crystal, symmetry, functional, remark, volume [Å³ per atom]
ordered MoS1.5Se0.5, P3m1, GFN1-xTB (tight binding), doubtful: it relaxed to a cell whose proportions differ from the given one's by over 8%, 18